When an O atom (neighbours Ga at 1.89 Å (which has 4 O), Ga at 1.90 Å (5 O), In at 2.08 Å (6 O)) in am-InGaZnO₄ (sample 2, generated by quenching, no defect introduced, smeared by 1 eV, energy axis anchored to the peak position measured for ZnO) is calculated with LAK with a full core hole on r2SCAN geometries (remark: such values missed their lab check; a learned potential made the glass), the O K-edge XANES onset energy at σ = 0.25 Mb is 532.27 eV, the spectral centroid Ec of the oxygen K-edge absorption in the range 528 to 548 eV is 538.85 eV, the X-ray absorption peak energy Ep (O K edge, 1st of 3 peaks) is 533.8 eV, the photon energy of O K-edge absorption peak 2 of 3 is 536.8 eV and the energy of the 3rd of 3 absorption maxima at the oxygen K edge is 540.1 eV.